Calculated properties

According to SevenNet-l3i5 (machine-learned potential), Ga2Ag2PtPd3 (space group I4mm, #107) has an energy of formation of -0.45 eV/atom. According to r2SCAN, ZrCdO3 (space group Pnma, #62) (lattice fixed to that of CaZrO3) has a mean distance to the nearest neighbour of 2.148 Å and a mean distance from the Cd site to its 8 nearest neighbours of 2.556 Å. At the r2SCAN level, Mg2Cd2STe3 (space group Cm) shows a shortest distance from S to its first shell of neighbours of 2.541 Å and a longest distance from S to its first shell of neighbours of 2.599 Å. At the PBEsol level, Zn5AgNi (space group P4/mmm, #123) shows a volume of 14.5 Å³/atom.